According to r²SCAN, the (111) surface of cubic BaF2 [Fm-3m] has an IP of 7.63 eV. At the r2SCAN+rVV10 level, a monoclinic AgCd₂GaSe₂S₂(010) slab [Cm] shows an IP of 5.82 eV. At the r2SCAN+rVV10 level, a sylvanite AgAuTe₄(010) slab shows an IP of 4.70 eV. According to r2SCAN+U+rVV10, an orthorhombic CuMgO₂(201) slab [Cmme] has an IP of 5.00 eV. At the r²SCAN level, a tetragonal NbMo₂O₆(110) slab [P4₂/mnm] shows an IP of 5.23 eV. At the r²SCAN level, the (20-1) surface of Y4Al2O9 [P21/c] shows an IP of 5.39 eV. At the r²SCAN level, the (100) surface of TlGa2AlAs4 [I-4] shows an IP of 5.35 eV. At the r²SCAN level, a tetragonal Na₂TlVO₄(101) slab [I-42m] shows an IP of 5.47 eV. At the r²SCAN level, a monoclinic LaTa₃N₆(10-3) slab [P2₁/m] shows an IP of 5.01 eV. According to r²SCAN, a B-Ta₂O₅(111) slab has an IP of 7.63 eV. At the r²SCAN level, a monoclinic Sc₄N₃H₃(001) slab [C2/m] shows an IP of 4.90 eV. According to r²SCAN, an orthorhombic Li₂BiSbO₆(100) slab [P222₁] has an IP of 5.94 eV.